1. SiSn (#82), -1.6% (001) biaxial strain: DFT-LDA electron band mass 0.25 mₑ